{"compound": "(101) face of α-cristobalite (SiO2) bearing 4.9 single silanols (≡Si–OH) per square nanometre", "system": "reaction O-AlMeCl* + N2H4 → O-AlCl(NHNH2)* + CH4 (co-reactant's ligand exchange; following O-H* + AlMe2Cl → O-AlMeCl* + CH4; the grafted Al is bonded to one O and one OH of the surface), A_cell = 1.63 nm²", "method": "r2SCAN+rVV10", "post-reaction HOMO level of the slab relative to E_vac (any gaseous by-product removed) [eV]": -6.27, "slab LUMO energy relative to vacuum after the reaction step (any gaseous product removed) [eV]": -1.80, "Δμ⊥ per cell after the step vs. the surface before it (positive outward, any gas product removed) [e Å]": 0.14}
{"compound": "H-terminated Ge(100)-(2×1) (one H per dimer atom)", "system": "etch step (*Ge)Ge(OH)3 + HF(g) → *GeH + GeF(OH)3(g) (HF breaking the last Ge-Ge back bond; once the site has reacted with 2 H2O), A_cell = 1.28 nm²", "method": "r2SCAN+rVV10", "remark": "its k-points omit Γ, so the gap may be too wide", "E_HOMO (slab, before reaction, vs. vacuum) [eV]": -4.89, "position of the slab's lowest empty level prior to reaction, with the vacuum level set to zero [eV]": -3.40}
{"compound": "F-terminated Si(100)-(2×1) (one F per dimer atom)", "system": "etch step (*Si)SnF3 → *SiF + SnF2(g) (SnF2 leaving; once the site has reacted with 2 F2; Sn in place of the reacting Si atom), A_cell = 1.18 nm²", "method": "r2SCAN+rVV10", "remark": "its k-points omit Γ, so the gap may be too wide; may include the relief of strain in an etched pit", "E_HOMO of the reacted slab (E_vac = 0, any gas product removed) [eV]": -6.84, "lowest unoccupied energy level of the slab relative to vacuum after the reaction step and removal of any gaseous product [eV]": -5.28}